DFT results

Formula, Symmetry, Method, Result
LuNiO3, P2_1/c, r2SCAN+U, bulk modulus B0 201 GPa
Rh5IrZn6, Cmmm, DFT-r2SCAN, unscreened plasma energy of the conduction electrons 6.97 eV; minimum unscreened plasma energy over polarizations 6.88 eV; lowest plasmon excitation energy 19.35 eV; Q_LSP (−ε′/ε″) at 633 nm 0.13; solar absorptivity of the opaque material 34 %; visible light transmittance of a 10 nm film 34 %
YFeRh4Ga2, P4/mmm, DFT-r2SCAN, average interband dielectric loss factor ε″ over the 800–2500 nm band 29
LaPtAlGe2, I4mm, DFT-r2SCAN, average QTAIM atomic volume of La 22.0 Å^3; average QTAIM atomic volume of Pt 26.5 Å^3; average QTAIM atomic volume of Al 9.7 Å^3; average QTAIM atomic volume of Ge 21.3 Å^3
Er2Ru3Ge5, Ibam, DFT-r2SCAN, worst-axis resistivity scaling figure of merit ρ0 × λ 226 ×10⁻¹⁶ Ω m²
La3Au2Zn2Si4, Immm, DFT-r2SCAN, enthalpy of formation -0.77 eV per atom
La3RuIn, P6_3/mmc, DFT-r2SCAN, In 5s orbital occupancy per atom 1.3; normalized first moment of the occupied In 5s projected density of states about EF -5.06 eV; In 5p orbital occupancy per atom 2.2; normalized first moment of the occupied In 5p projected density of states about EF -0.98 eV
kingstonite (Rh3S4), -, DFT-r2SCAN, worst-axis resistivity scaling figure of merit ρ0 × λ 87.9 ×10⁻¹⁶ Ω m²